First-principles data

F2H4N2Sn (C2/m), conduction-band electrons by HSE06+SOC -> Seebeck coefficient at 900 K (doping 1e+18 per cm³) -528 μV/K, Seebeck coefficient at 900 K (doping 1e+19 per cm³) -332 μV/K, Seebeck coefficient at 900 K (doping 1e+20 per cm³) -151 μV/K
Bi2MgO6Sn (R3), conduction-band electrons by HSE06+SOC -> highest power factor over relaxation time (300 K) 10 ×10¹⁰ W/(m K² s), highest power factor over relaxation time (600 K) 24 ×10¹⁰ W/(m K² s), highest power factor over relaxation time (900 K) 33 ×10¹⁰ W/(m K² s)
Sr3CaHf4O12 (Pm) by r2SCAN (remark: signs depend on the cell's orientation) -> piezoelectric stress coefficient (e11) -0.26 C/m², piezoelectric stress coefficient (e12) 0.22 C/m², piezoelectric stress coefficient (e13) 0.05 C/m², piezoelectric stress coefficient (e15) 0.11 C/m², piezoelectric stress coefficient (e24) 0.13 C/m², piezoelectric stress coefficient (e26) -0.08 C/m²
ordered GeSe0.5S0.5 (P21/m), temperature: 600 K by r2SCAN+rVV10 -> median free path (heat carriers) 11 nm, median speed (heat carriers) 1.8 km/s, median lifetime (heat carriers) 5.8 ps
Al2GeLa2S8 (Cmc21) by r2SCAN -> mean phonon frequency (La) 96 cm-1, mean phonon frequency (Al) 342 cm-1, mean phonon frequency (Ge) 209 cm-1, mean phonon frequency (S) 241 cm-1
orthorhombic CaNbO3, temperature: 600 K by r2SCAN -> lattice thermal conductivity 3.0 W/(m K), isotopically pure lattice thermal conductivity 3.1 W/(m K), lattice thermal conductivity in 100 nm grains 2.7 W/(m K), lattice thermal diffusivity 0.96 mm²/s, isochoric heat capacity 3.19 MJ/(m³ K), heat capacity weighted anharmonic linewidth percent of frequency 4.9
MnO3Si (P21/c) by r2SCAN+U -> highest phonon frequency 1103 cm-1, mean phonon frequency 452 cm-1, Debye temperature of the mean phonon frequency 867 K, widest phonon gap 126 cm-1, zero point energy 84.1 meV/atom, isochoric specific heat at 298 K 0.649 J/(g K)
Ir3Si4 (Pnma), Ir 4f core level, reference: iridium, in space group 225 by r2SCAN -> binding energy from the Fermi level 60.91 eV, binding energy shift 0.11 eV, initial state part of the shift -0.40 eV, screening part of the shift 0.51 eV